First-principles data

1. amorphous TiO2 with 4.1 OH per nm², reaction [C4H9S]* + TiCl4 → Cl* + [C4H9S]TiCl3 at a full inhibitor layer of butanethiol (bound by BuSH + OH* → C4H9S* + H2O; 2.7 per nm²), 1.46 nm² cell: r2SCAN+rVV10 (remark: not checked against measurements; in the adsorbed product the ligand only bridges to the surface; one patch of a glass that a learned potential made) ΔE_r for forming the adsorbed products from the non-interacting reactants -1.10 eV
2. formation of HiPr-amd* and OH* from iPr-amd* and H2O* on the Cu(111) facet, HiPr-amd: N,N'-diisopropylacetamidine, iPr-amd: N,N'-diisopropylacetamidinate: RPBE//rev-vdW-DF2 (remark: not checked against measurements) reaction energy at infinite separation of the adsorbed species -0.24 eV
3. amorphous Si3N4, surface groups: 4.3 NH2/nm² + 4.3 NH/nm², reaction [C4H10N]H* + Ru(EtCp)2 → [C4H10N]Ru(EtCp)* + EtCpH (Ru(EtCp)2 = bis(ethylcyclopentadienyl)ruthenium) at a full inhibitor layer of butylamine (bound by BuNH2 → C4H11N*; 1.7 per nm²), 1.16 nm² periodic slab model: r2SCAN+rVV10 (remark: not checked against measurements; a spectator ligand has slipped on or left its metal; its edge-sharing tetrahedra may be unusually reactive; one patch of a glass that a learned potential made; other bonds change too; the slab has a lower form) ΔE_r for forming the adsorbed products from the non-interacting reactants 2.01 eV
4. reaction SiN(CH3)2* → N(CH3)2* + Si* on Si-terminated ZrSi2(021) (axes c < a < b): optB88-vdW//rev-vdW-DF2 (remark: not checked against measurements) reaction energy at infinite separation of the adsorbed species -0.42 eV
5. amorphous WO3 with 4.1 OH per nm² (a model of tungsten's native oxide), reaction HfCp(OMe)3 → Hf(C5H5)(OMe)2* + OMe* (HfCp(OMe)3 = (cyclopentadienyl)trimethoxohafnium), 1.46 nm² cell: HSE06-D3(BJ)//r2SCAN+rVV10 (remark: not checked against measurements; one patch of a glass that a learned potential made; other bonds change too) ΔE_r for forming the adsorbed products from the non-interacting reactants -1.45 eV
6. a-HfO2 slab with 6.7 surface OH per nm², reaction O-H* + MoCl5 → O-MoCl4* + HCl at a full inhibitor layer of butanethiol (bound by BuSH + OH* → C4H9S* + H2O; 3.3 per nm²), 1.19 nm² periodic slab model: r2SCAN+rVV10 (remark: not checked against measurements; one patch of a glass that a learned potential made) E(separated products) − E(separated reactants) 0.33 eV
7. reaction Zn(iPr-amd)* → Zn* + iPr-amd* on Co(0001), iPr-amd: N,N'-diisopropylacetamidinate: r2SCAN+rVV10//rev-vdW-DF2 (remark: this method puts whole depositions too far uphill) reaction energy at infinite separation of the adsorbed species -0.08 eV
8. reaction Ru(EtCp)* + H* → Ru* + EtCpH* on Ru/Si-terminated CsCl-type RuSi(110), EtCpH: 1-ethylcyclopentadiene: r2SCAN+rVV10//rev-vdW-DF2 (remark: this method puts whole depositions too far uphill) reaction energy at infinite separation of the adsorbed species 1.42 eV
9. bare Mo(110), reaction MoO2Br2 → MoO2Br* + Br* at a full inhibitor layer of acetic acid (bound by AcOH → C2H3O* + O* + ½ H2; 3.9 per nm²), 1.54 nm² cell: r2SCAN+rVV10 (remark: not checked against measurements) ΔE_r for forming the adsorbed products from the non-interacting reactants -2.26 eV
10. the reaction CCHCHCHC* → CHCHCHC* + C* on Si-terminated Mo3Si(110): optB88-vdW//rev-vdW-DF2 (remark: not checked against measurements) reaction energy at infinite separation of the adsorbed species 0.79 eV
11. H-covered pseudomorphic Si0.5Ge0.5(001)-2×1 with the in-plane lattice of Si, film strain −2.0%, reaction H* + H* → H2(g) (recombinative desorption) at the two atoms of one dimer (Ge-H and Ge-H), 2.36 nm² simulation cell: HSE06-D3(BJ)//r2SCAN+rVV10 (remark: not checked against measurements; one random arrangement of the alloy; other bonds change too; the surface rearranged as it relaxed) reaction energy to the separated products 1.42 eV, ΔE_rxn (adsorbed products, before desorption) 1.35 eV, E_des (product) 0.08 eV
12. reaction TiH(N(CH3)2)2Cl* + H* → Ti(N(CH3)2)2Cl* + H2* on Al-terminated Al3Ti(110): RPBE//rev-vdW-DF2 (remark: this method puts whole depositions too far uphill) reaction energy at infinite separation of the adsorbed species 0.19 eV